| formula | system | method | remark | result |
|---|---|---|---|---|
| splitting of CH3NCH2* into CH3N* and CH2* on the CoSi2(111) surface with silicon as the outermost layer | - | r²SCAN+rVV10//rev-vdW-DF2 | the same calculation in rev-vdW-DF2 missed its lab check | forward activation barrier from the adsorbed reactant 1.01 eV; apparent activation barrier, referenced to the gas-phase reactant -0.76 eV |
| cleavage of a bond to I in SiIOCH(CH2N(CH3)2)(CH3)* forming SiOCH(CH2N(CH3)2)(CH3)* and I* on NiSi(111) terminated by a mixed Ni/Si layer | - | r²SCAN+rVV10//rev-vdW-DF2 | the same calculation in rev-vdW-DF2 missed its lab check | forward activation barrier from the adsorbed reactant 0.04 eV |
| the reaction H2* → 2 H* on Cu(111) | - | rev-vdW-DF2 | this method missed its lab check | forward activation barrier from the adsorbed reactant 0.55 eV; apparent activation barrier, referenced to the gas-phase reactant 0.51 eV |
| reaction Ir(cod)(Cp)* → Ir(cod)* + (Cp)* on Ir(211) | cod: 1,5-cyclooctadiene | r²SCAN+rVV10//rev-vdW-DF2 | the same calculation in rev-vdW-DF2 missed its lab check; the path may rise further; only an estimate, as no saddle converged | forward activation barrier from the adsorbed reactant 0.64 eV; apparent activation barrier, referenced to the gas-phase reactant -1.98 eV |